Computed values

1. Ru at the Σ5 (210)[001] symmetric tilt grain boundary in fcc Cu, 1.17 solute atoms per nm²: r2SCAN meta-GGA (remark: this method missed its lab check) segregation energy at the most stable site, relative to the most stable site in bulk Cu (negative = bound) -0.08 eV